{"formula": "orthorhombic In4Al4N2AsP5", "sg": "Imm2", "xc": "DFT (PBEsol)", "energy of mixing from In2Al2NAs3 and In2Al2NP3 in the Amm2 structure [meV/atom]": 3.998}